Computed values

4H-carborundum, +1.5% isotropic strain within the (0001) plane by non-SCC DFTB (tight binding) => strain energy 7.216 meV atom⁻¹, average in-plane stress (tensile positive) 6.839 GPa
SnZnS2 [Pm] by rev-vdW-DF2 => calculated bandgap energy 0.00 eV
In3GaTe2Se2 [F222], +2% uniaxial strain along [001], other dimensions held by WC => strain energy 1.712 meV atom⁻¹, applied uniaxial stress (σ > 0 for tension) 0.919 GPa
YScAlN3 [P3m1] by PBE => one-third of the trace of the high-frequency dielectric tensor 9.447, static refractive index n(0) averaged over directions 3.074, lowest zone-center optical phonon frequency (negative if imaginary) 141.5 cm⁻¹
trigonal ordered Sn$_{0.25}$Si$_{1.25}$Ge$_{0.5}$C [P3m1, No. 156] by PET-OMAD-S (machine-learned potential) => G$_{H}$ 63.63 GPa, Hill-averaged Young's modulus 164.0 GPa, second-order elastic constant C$_{11}$ 200.2 GPa, second-order elastic constant C$_{12}$ 78.08 GPa, second-order elastic constant C$_{13}$ 85.97 GPa, second-order elastic constant C$_{33}$ 280.3 GPa
rhombohedral ordered BiSbS$_{1.5}$Se$_{1.5}$ [R3m, No. 160], under uniaxial strain of +1.5% in the [1$\bar{1}$00] direction by revPBE+D3 => strain energy 1.142 meV atom⁻¹, applied uniaxial stress (σ > 0 for tension) 0.909 GPa
InAlO$_{3}$, nanosheet, at the lattice parameters of GaAlO$_{3}$ by PBE (remark: doubtful) => ionization potential (IP) 8.52 eV
VTa2NbC4 [Pmm2], -0.75% uniaxial strain along [100] by r2SCAN => lattice parameter along the a axis 3.101 Å, lattice constant b 4.408 Å, c lattice constant 6.247 Å, volumetric mass density 10.77 g/cc, average distance from each atom to its closest neighbor 2.176 Å, shortest C nearest-neighbour distance 2.157 Å